* TiGeO4 (I-4), +0.75% isotropic strain within the (001) plane: r²SCAN mean electron effective mass 2.08 m_e
* wurtzite CdSe (P63mc): TPSS mean electron effective mass 0.08 m_e; vs expt.: electron mass = 0.13 m_e (at Γ)
* C16H22N2O4S (P1): HSE06+D3(BJ) mean electron effective mass 1.92 m_e
* Pb3Ti2SnO9 (Cm): PBEsol mean electron effective mass 1.34 m_e
* Ga2Al2NP3 (Cm), +1% biaxial strain in the (100) plane: r²SCAN mean electron effective mass 0.34 m_e
* TlVN2 (Fd-3m): LDA mean electron effective mass 0.21 m_e
* K2MgZrSe3S (C2/m), C2/m order with 50% unlike pairs: PBEsol mean electron effective mass 0.44 m_e
* Sn3Pb3STe5 (Cm): r²SCAN mean electron effective mass 0.17 m_e
* BaPdO3 (P63/mmc): WC mean electron effective mass 1.00 m_e
* Na2ZnSnSe4 (I-42m): PBEsol (remark: doubtful) mean electron effective mass 0.18 m_e
* BaLaNO (R3m), -0.8% isotropic strain within the (0001) plane: HSE06 mean electron effective mass 0.58 m_e
* Mg2CdHgTe4 (I-4), +1.5% biaxial strain in the (001) plane: PBEsol mean electron effective mass 0.10 m_e
* InAl4As4Sb (I-4m2): LAK mean electron effective mass 0.19 m_e
* Y3NbO7 (Cmcm), +2.4% biaxial strain in the (001) plane: r²SCAN+D3(BJ) (remark: doubtful) mean electron effective mass 1.52 m_e
* Bi2Se3 (P31c): PBEsol+D3(BJ) mean electron effective mass 0.25 m_e; vs expt.: Bi2Se3 (R-3m): electron mass = 0.155 m_e
* α-B2O3, uniaxial strain ε = -1.5% along [0001]: GLLB-SC (remark: doubtful: the result may have an error that comes from the set-up or the analysis) mean electron effective mass 2.14 m_e
* NaCuH2S2 (Pm): SCAN mean electron effective mass 0.35 m_e
* KHBr2 (I4/mcm), [001], [100] shear strain component = +4.5%: BEEF-vdW mean electron effective mass 0.38 m_e
* ScSb3Se4Te2 (Cm), -3% uniaxial deformation along [010], cell otherwise fixed: mTASK (remark: doubtful) mean electron effective mass 0.47 m_e
* ScAl6GaP8 (P3m1): WC mean electron effective mass 2.49 m_e
* Fr4AgBr3 (Cmmm): PBEsol mean electron effective mass 0.48 m_e
* LuInO3 (R3c), keeping the LuBiO3 lattice: TASK mean electron effective mass 0.35 m_e
* BiVO4 (Cmcm): optPBE-vdW mean electron effective mass 1.08 m_e
* ordered Mg0.5Zn0.5O (Cm), +1.6% equibiaxial strain in (001), other strain components zero: PBEsol mean electron effective mass 0.25 m_e
* ZnIn2GeO6 (R3): MVS mean electron effective mass 0.23 m_e
* C14H14N4O4 (P-1), at 2 GPa: rVV10 (remark: doubtful) mean electron effective mass 2.57 m_e
* wurtzite MgSe (P63mc), uniaxial strain ε = -0.75% along [11-20]: GLLB-SC mean electron effective mass 0.24 m_e
* ScAuV2O7 (C2): PBEsol (remark: doubtful: two programs disagree under PBEsol) mean electron effective mass 2.59 m_e
* scheelite-type ScVO4 (I41/a): PBEsol (remark: doubtful) mean electron effective mass 3.37 m_e
* Sr3ZrTi2O9 (P-3m1): PBEsol mean electron effective mass 0.57 m_e
* Mg2CdI6 (C2/m), at 4 GPa: LDA mean electron effective mass 0.40 m_e
* MgLa2SiO6 (R-3): r²SCAN mean electron effective mass 0.86 m_e